DFT results

## cubic BaTiO3 (space group Pm-3m), -1% biaxial strain in the (001) plane
PBE results
strain energy per atom: 2.769 meV/atom
average in-plane normal stress (+ tensile, − compressive): -3.240 GPa